Simulation summary

Q: What does r²SCAN give for tetragonal C1 N4 Ti4 V1 (I4/mmm)?
A: The density is 5.47 g/cm³, the cohesive energy is 6.67 eV/atom and the states at Fermi level is 0.342 per eV per atom.